Calculated properties

compound, space group, system, theory, remark, result, measured
ordered BeTe₀.₇₅Se₀.₂₅, "Amm2, orthorhombic", -, mBJ, -, calculated electronic band gap 2.51 eV, -
Hg4SSe2Te, C2/m, on the lattice of Sn4SSe2Te, DFT (r2SCAN), without LO-TO splitting, highest phonon wavenumber at q = 0 (without LO–TO splitting) 175 cm-1, -
LuScAl₄S₈, "C2/m, monoclinic", -, DFT (r2SCAN), -, density of states N(E) averaged over approximately EF ± 0.4 eV 0.322 states/eV per atom; polycrystalline shear modulus in the Voigt-Reuss-Hill approximation 31.58 GPa; Young's modulus E in the Hill approximation 84.02 GPa; Poisson's ratio (Voigt–Reuss–Hill average) 0.330; longitudinal sound speed in the polycrystalline material 5.936 km s⁻¹; isotropic aggregate VS 2.990 km s⁻¹, -
Ba2MgN6C6O6, R-3, -, DFT (r2SCAN), without LO-TO splitting, highest phonon wavenumber at q = 0 (without LO–TO splitting) 1571 cm-1, -
ordered Sr₀.₅Ca₀.₅Rh₂Sn₂, "Cmmm, orthorhombic", -1.5% uniaxial strain along [001], r²SCAN+rVV10, -, density of states N(E) averaged over approximately EF ± 0.2 eV 0.360 states/eV per atom, -
AlPO4, P2/c, -, DFT (r2SCAN), -, static εr 11.3, AlPO4 (phase not stated): static permittivity 3 (microwave dielectric ceramic)
Ca3YSc2Pt6, C2, -, SevenNet-l3i5 (machine-learned potential), -, polycrystalline shear modulus in the Voigt-Reuss-Hill approximation 24.64 GPa; Young's modulus E in the Hill approximation 67.94 GPa; highest Γ-point phonon frequency of the simulation cell 215.5 cm-1; enthalpy of mixing ΔH_mix from the Amm2 end members CaYPt₂ and CaScPt₂ -1.663 meV per atom; Poisson's ratio (Voigt–Reuss–Hill average) 0.379; longitudinal sound speed in the polycrystalline material 3.657 km s⁻¹, -
HfSnO₄, "I4₁/amd, tetragonal", -, r²SCANh, -, calculated electronic band gap 3.96 eV, -
CuCrSe₂ (copper chromium diselenide), "R3m, rhombohedral", at 15 GPa, HSE12, -, largest local magnetic moment (spin contribution) 2.999 μ_B, -
CuPdP, "F4̄3m, cubic", -, SCAN, -, cell volume per atom 14.4 Å³ per atom, -
Cs2SiCl5I, I4mm, -, N12, -, polycrystalline shear modulus in the Voigt-Reuss-Hill approximation 4.80 GPa; Young's modulus E in the Hill approximation 11.89 GPa; elastic constant C11 16.93 GPa; elastic constant C12 4.39 GPa; elastic constant C13 4.07 GPa, -
ordered In₀.₆Al₀.₄P₀.₆As₀.₄, "R3m, rhombohedral", at 1.5 GPa, hybrid DFT (HSE06), -, calculated electronic band gap 1.55 eV, -
Li₂AgAsS₄, "I4̄2m, tetragonal", -, hybrid DFT (HSE06), -, calculated electronic band gap 2.60 eV, -
TiTaCu₂, "P6̄m2, hexagonal", -, DFT-PBEsol, -, ΔEf 0.19 eV per atom, -
RhCd₂, "P4/mmm, tetragonal", -, DFT-PBEsol, -, ΔEf -0.11 eV per atom, -
Hg2Zn2Se3Te, P-4m2, -, DFT-PBEsol, -, elastic constant C44 20.10 GPa; Poisson's ratio (Voigt–Reuss–Hill average) 0.359; longitudinal sound speed in the polycrystalline material 3.325 km s⁻¹; isotropic aggregate VS 1.559 km s⁻¹; elastic-constant Debye temperature TD 174.8 K, -
AlB2-type ZrB2, P6/mmm, -2.4% uniaxial strain along [1-100], SevenNet-l3i5 (machine-learned potential), -, lowest ω_opt(Γ) (< 0 if imaginary) 340.7 cm-1, -
Ta₄NiAl, "I422, tetragonal", on the lattice of Zr4NiAl, rMS-RPBEl, -, density of states N(E) averaged over approximately EF ± 0.2 eV 0.999 states/eV per atom, -
Cd₄Zn₂SeS₃Te₂, "C2, monoclinic", -, hybrid DFT (HSE06), -, lattice constant a 5.992 Å; b-axis lattice constant 18.03 Å; c 5.992 Å; ρ 5.186 g/cm3; mean nearest-neighbor separation 2.533 Å; β angle of the conventional unit cell 90.22 °, -
L12 ZrPt₃, "Pm3̄m, cubic", +1.5% biaxial strain in the (001) plane, MS-B86bl, -, density of states N(E) averaged over approximately EF ± 0.2 eV 0.114 states/eV per atom; energy difference ΔE with respect to the unstrained lattice 8.010 meV per atom; average in-plane stress (σxx + σyy)/2 (tensile > 0) 5.200 GPa, -
anatase TiO2, I41/amd, +1.5% shear strain between [001] and [100], r²SCAN+D3(BJ)-ATM, doubtful: the differences between the cells may be largely numerical noise or rounding, lowest ω_opt(Γ) (< 0 if imaginary) 141.7 cm-1, -
La₂Co₄ZnGe₃, "P4̄m2, tetragonal", -, TM, -, density of states N(E) averaged over approximately EF ± 0.2 eV 0.941 states/eV per atom, -
NaLiCuPS₄, "I4̄, tetragonal", -0.8% biaxial strain in the (001) plane, r²SCAN+D3(BJ), -, "lowest ω_opt(Γ) (< 0 if imaginary) 71.66 cm-1; average ε∞ 5.134; n_avg (long-wavelength limit, mean over directions) 2.266; birefringence Δn (ne − no) 0.010", -
zinc-blende AlAs, F-43m, +1.5% shear strain between [001] and [110], DFT (r2SCAN), -, energy difference ΔE with respect to the unstrained lattice 0.935 meV per atom; shear component of the stress tensor 0.874 GPa, -